Calculated properties

We ran PET-OMat-S (machine-learned potential) on intermetallic Zr2Ir (I4/mcm, No. 140) (shear strain of +4.5% between the [100] and [001] directions) (remark: without LO-TO splitting) and found that its ω_max(Γ) is 193 cm^-1.
We ran LDA on cesium silver tin chloride (CsAgSnCl6) (P312, No. 149) and found that its ΔHf is -1.24 eV atom⁻¹.
When intermetallic Ti2W3 (R-3m, No. 166) is calculated with MACE-MPA-0 (machine-learned potential), the volume per atom is 16.2 Å^3/atom.
When ZnRh2In (Fm-3m) is calculated with GGA-PBEsol, the volume per atom is 14.7 Å^3/atom.
We ran MS0 on orthorhombic VIr and found that its DOS within ~0.2 eV of EF is 0.463 states/eV per atom and its mean carrier speed at the Fermi energy is 3.009 10⁵ m/s.
We ran r²SCAN+D3(BJ)-ATM on yttrium tin selenide (Y2SnSe4) (C2/m, No. 12) and found that its mean electronic dielectric constant ε∞ is 8.180 and its zero-frequency electronic refractive index (directional average) is 2.860.
When Ti5NbC3 (P31m) is calculated with r²SCAN, the D_calc is 5.093 g/cc, the mean nearest-neighbor separation is 2.121 Å, the a is 5.308 Å, the cell length c is 4.921 Å, the mean Nb–neighbor distance (3 nearest neighbors) is 2.177 Å and the mean Ti–neighbor distance (3 nearest neighbors) is 2.119 Å.
When ZrN (P-62m) is calculated with SevenNet-0 (machine-learned potential), the ΔHf is -1.42 eV atom⁻¹. In the lab, ZrN (rock-salt, Fm-3m) shows a formation enthalpy of -88 kcal/mol (298 K).
When CdZn4S2Te3 (Cm) is calculated with GGA-PBEsol (remark: doubtful), the harmonic mean of the directional hole effective masses is 0.207 m_0.
When intermetallic Nb8Ag (I4/mmm, No. 139) is calculated with HSE, the volume per atom is 17.8 Å^3/atom.
When zinc-blende CdSe (F-43m) (-3% biaxial strain in the (111) plane) is calculated with MS2, the calculated Eg is 0.82 eV. Experimentally, unstrained CdSe (sphalerite, F-43m) has a band gap of 1.7 eV (300 K, direct).
When titanium chromium tin oxide (TiCrSn2O8) (Immm, No. 71) is calculated with GGA-PBEsol, the ΔHf is -2.07 eV atom⁻¹.
We ran SevenNet-l3i5 (machine-learned potential) on L21 HfPd2Sn (+1.6% (001) biaxial strain, out-of-plane dimension fixed) and found that its min. optical phonon freq. at Γ (imag. as negative) is 43.15 cm^-1.
When In4Bi3SbS12 (Pm, No. 6) is calculated with r²SCAN, the mean Sb–neighbor distance (3 nearest neighbors) is 2.565 Å and the mean Bi–neighbor distance (3 nearest neighbors) is 2.655 Å.
We ran HSE12+SOC on intermetallic CaPd2Ga3 (P6/mmm, No. 191) and found that its DOS within ~0.2 eV of EF is 0.353 states/eV per atom.
When intermetallic BaSrAg2Ga6 (Amm2, No. 38) is calculated with GGA-PBEsol, the DOS within ~0.4 eV of EF is 0.389 states/eV per atom, the Hill shear modulus is 27.72 GPa, the Young's modulus (Voigt–Reuss–Hill average) is 71.89 GPa, the highest Γ-point phonon frequency of the simulation cell is 201.7 cm^-1, the energy relative to the composition-weighted average of BaAgGa3 and SrAgGa3 in their I4mm forms is 0.810 meV atom⁻¹ and the Poisson's ratio (Hill) is 0.296.